orthorhombic Co4Pt3Cu5 (Pmm2) | PBE | net moment: 0.63 μB per atom
(010)-oriented orthorhombic HfVO4 surface (Cmmm), t_film = 6.7 Å | PBE (remark: doubtful) | net moment: 0.17 μB per atom
(10-10)-oriented rhombohedral FePd surface (R-3m), t_film = 3.9 Å | PBE | net moment: 1.73 μB per atom
tetragonal Pb4FeRuTa2O12 (I4/mmm) | r2SCAN | net moment: 0.30 μB per atom
TiVS4 (P2/m), sheet, 1 layer | LDA | net moment: 0.00 μB per atom
MnAs (Pnma), (001) surface, 11.9 Å film | rev-vdW-DF2 | net moment: 0.96 μB per atom
(10-10)-oriented hexagonal MnBi surface (P63/mmc), t_film = 11.2 Å | PBEsol | net moment: 1.79 μB per atom
rhombohedral CdNiSe2 (R3m) | PBEsol | net moment: 0.21 μB per atom